DFT results

formula & space group & system & theory & remark & highest-frequency Γ mode without LO–TO splitting [cm-1] \\
\hline
ZrSn2S4Se2 & P3m1 & at 4 GPa & PET-OMat-S+D3(BJ) (machine-learned potential) & without LO-TO splitting & 359 \\
Bi6WO12 & R-3 & +4.5% shear strain between [1-100] and [11-20] & GGA-PBEsol & without LO-TO splitting & 784 \\
SrAg2PbCl6 & No. 148 & - & r²SCAN & without LO-TO splitting & 228 \\
Ti3TeO5 & P31m & - & rVV10 & without LO-TO splitting & 603 \\